First-principles data

InTe (Fm-3m) (-3% uniaxial strain along [111], other dimensions held) was studied in CHGNet 0.3.0 (machine-learned potential), where its energy relative to the unstrained cell equals 3.094 meV/atom and its uniaxial stress, positive in tension equals -1.110 GPa.
Within PET-MAD-S 1.6 (machine-learned potential), Al2GeTe (I-42d) (+2.25% shear strain between [100] and [001]) is found to have an energy relative to the unstrained cell of 1.706 meV/atom and a shear stress of 0.932 GPa.
Within r²SCAN, LiGaSeS (I212121) (-1.5% biaxial strain in the (001) plane) is found to have an energy relative to the unstrained cell of 1.385 meV/atom and a mean in-plane stress, positive in tension of -0.702 GPa.
Within MACE-MPA-0+D3(BJ) (machine-learned potential), Sn₂TiS₂Se₄ (#164) (+3% biaxial strain in the (0001) plane, other dimensions held) is found to have an energy relative to the unstrained cell of 17.15 meV/atom and a mean in-plane stress, positive in tension of 3.713 GPa.
Mg₂AgGaSe₄ (#121) (+1.12% shear strain between [100] and [001]) was studied in DFT-LDA, where its energy relative to the unstrained cell equals 0.374 meV/atom and its shear stress equals 0.244 GPa.
Within CHGNet 0.3.0 (machine-learned potential), tetragonal YC₂ (#139) (+1% uniaxial strain along [110]) is found to have an energy relative to the unstrained cell of 0.690 meV/atom and a uniaxial stress, positive in tension of 1.484 GPa.
PbCdSn2Se4 (P2/m) (+1.6% biaxial strain in the (001) plane, other dimensions held) was studied in HISS (remark: doubtful: the cells may be in different spin or electronic states, so their differences needn't come from the stated change), where its energy relative to the unstrained cell equals 3.320 meV/atom and its mean in-plane stress, positive in tension equals 1.331 GPa.
Within PET-OMAD-S (machine-learned potential), InGa₂Al₃As₄Sb₂ (#8) (+3% uniaxial strain along [100], other dimensions held) is found to have an energy relative to the unstrained cell of 7.000 meV/atom and a uniaxial stress, positive in tension of 2.872 GPa.
Within GGA-PBEsol, ScAl₂N₃ (#187) (-1.5% uniaxial strain along [1-100]) is found to have an energy relative to the unstrained cell of 1.207 meV/atom and a uniaxial stress, positive in tension of -2.223 GPa.
Within r2SCAN+D3(BJ), Ga₂SeS (#160) (+1% uniaxial strain along [1-100]) is found to have an energy relative to the unstrained cell of 0.734 meV/atom and a uniaxial stress, positive in tension of 1.018 GPa.
Within MACE-MPA-0 (machine-learned potential), TaPt2 (Cmcm) (+0.75% uniaxial strain along [100]) is found to have an energy relative to the unstrained cell of 1.001 meV/atom and a uniaxial stress, positive in tension of 2.586 GPa.
K₂Cd₂OSe₂ (#12) (+3% biaxial strain in the (010) plane) was studied in DFT-LDA, where its energy relative to the unstrained cell equals 7.462 meV/atom and its mean in-plane stress, positive in tension equals 1.625 GPa.
Within SevenNet-0 (machine-learned potential), ThNF (#166) (+2.25% biaxial strain in the (0001) plane, other dimensions held) is found to have an energy relative to the unstrained cell of 15.04 meV/atom and a mean in-plane stress, positive in tension of 6.436 GPa.
Within r²SCAN, Sr5MgS6 (C2/m) (+1.2% uniaxial strain along [010]) is found to have an energy relative to the unstrained cell of 0.924 meV/atom and a uniaxial stress, positive in tension of 0.943 GPa.
Ca₃AlO (#221) (+0.5% uniaxial strain along [110]) was studied in AM05 (remark: doubtful: the k-mesh, or the interpolation on it, may be too coarse), where its energy relative to the unstrained cell equals 0.135 meV/atom and its uniaxial stress, positive in tension equals 0.439 GPa.
Pb₅SSe₃Te (#107) (-2.25% uniaxial strain along [001]) was studied in WC, where its energy relative to the unstrained cell equals 6.404 meV/atom and its uniaxial stress, positive in tension equals -3.333 GPa.